DFT results

Calculations on Ag2PdPbO4 in I-4m2 (pressurized to 4.5 GPa) with PBE yield a cell volume per atom of 13.7 Å³ per atom. With SevenNet-0 (machine-learned potential), we obtain for HfO2 in Pca21 (+2% biaxial strain in the (001) plane, other dimensions held) a strain-induced change in total energy of 12.32 meV/atom and a ⟨σ∥⟩ (tension positive) of 7.724 GPa. With PBE, we obtain for GaAl2N3 in Cm (+1% biaxial strain in the (001) plane) a longest Al–neighbour distance in the first coordination sphere of 1.934 Å and an εzz (z normal to the (001) plane) of -0.680 %. With GW (G0W0@PBE), we obtain for Ga2AlPAs2 in I-4m2 ((100) plane strained biaxially by -3.6%, remaining dimensions unchanged) a theoretical smallest valence-to-conduction band gap at the same k-point of 1.767 eV. Calculations on ordered CdS0.5Se0.5 in P-4m2 (-3% isotropic strain within the (001) plane) with r²SCAN yield a cell volume per atom of 26.7 Å³ per atom. Calculations on ordered Hf0.5Ti0.5Te2 in P-3m1 with PBE+D3(BJ) yield a second-order elastic constant C33 of 59.57 GPa, a second-order elastic constant C44 of 24.59 GPa and a Poisson's ratio (Voigt–Reuss–Hill average) of 0.208. With PBE, we obtain for TiMoRh3Co3 in P4mm (remark: doubtful: it includes the strain energy of another functional's geometry) a ΔHf of -0.27 eV atom⁻¹. Calculations on Ga3PAsSb in P3m1 with PBEsol+D3(BJ) yield a ΔHf of -0.18 eV atom⁻¹. With PET-OMAD-S (machine-learned potential), we obtain for NbP in I41md ((001) plane strained biaxially by +1.6%, remaining dimensions unchanged) a lowest Γ-point phonon frequency excluding acoustic modes (imaginary reported as negative) of 163.9 cm-1. With PBE, we obtain for Cd2SnGeO6 in R3 (remark: doubtful) a static dielectric constant ε0 of 25.1. With LDA, we obtain for HfZrTiN3 in P3m1 a ΔHf of -2.38 eV atom⁻¹. Calculations on CaCu5-type LaCo5 (-1% isotropic strain within the (0001) plane) with SevenNet-l3i5 (machine-learned potential) yield a strain-induced change in total energy of 1.471 meV/atom and a ⟨σ∥⟩ (tension positive) of -1.642 GPa.